Calculated properties

Within DFT-r2SCAN, Pd6Cu5Ga in Cmmm is found to have an unscreened Drude plasma energy of 5.46 eV, a minimum Drude plasma frequency over polarization directions of 5.38 eV, a plasmonic quality factor −ε1/ε2 at 633 nm of 0.50, a solar-weighted absorptance of an optically thick sample of 36 %, a visible transmittance T_vis at a film thickness of 10 nm of 26 % and an energy width ΔE of the hyperbolic window of 0.00 eV.

GeO in Pca21, No. 29 was studied in r²SCAN+rVV10, where its elastic constant C11 equals 65.5 GPa, its elastic constant C12 equals 4.3 GPa, its elastic constant C13 equals -2.9 GPa, its elastic constant C22 equals 33.1 GPa, its elastic constant C23 equals 12.4 GPa and its elastic constant C33 equals 107 GPa.

Within r²SCAN+rVV10 shifted to the HSE06 gap, thallium mercury neptunium iodide (Tl2HgNpI6) in R3, No. 146 is found to have a refractive index in the long-wavelength limit of 2.22, a high-frequency relative permittivity of 4.91, an index of refraction at 589 nm of 2.31, an optical birefringence (λ → ∞) of 0.076, a refractive-index anisotropy at 589 nm of 0.078 and an absorption threshold for vertical transitions at α = 1 μm⁻¹ of 1.68 eV.

the Zr-Pd-Cu-Zn compound Zr3Pd2CuZn3 in P-62m, No. 189 was studied in DFT-r2SCAN, where its energy width ΔE of the hyperbolic window equals 0.00 eV and its mean interband ε″ (800–2500 nm) equals 37.

the Ca-Pt-Ga compound Ca8Pt2Ga in C2/m, No. 12 was studied in DFT-r2SCAN (remark: elastically unstable), where its elastic constant C46 equals -3.0 GPa.

titanium copper antimonide (Ti2CuSb3) in P-4m2, No. 115 was studied in DFT-r2SCAN, where its unscreened Drude plasma energy equals 3.57 eV, its minimum Drude plasma frequency over polarization directions equals 1.75 eV, its lowest bulk plasmon energy equals 17.17 eV, its solar-weighted absorptance of an optically thick sample equals 47 %, its visible transmittance T_vis at a film thickness of 10 nm equals 22 % and its energy width ΔE of the hyperbolic window equals 0.00 eV.

Within DFT-r2SCAN, Ti3AuO in Cmcm is found to have a ρ × λ (worst axis) of 42.7 ×10⁻¹⁶ Ω m².

strontium manganese iridium phosphide (SrMnIrP2) in I-4m2, No. 119 was studied in DFT-r2SCAN (remark: metallic, and in good metals electrons carry most of the heat), where its bulk-to-shear modulus ratio equals 2.28, its speed of longitudinal sound waves equals 4.11 km/s, its transverse speed of sound equals 2.17 km/s, its average sound velocity equals 2.42 km/s, its characteristic Debye temperature Θ equals 272 K and its minimal lattice thermal conductivity (k_min) equals 0.67 W/m-K.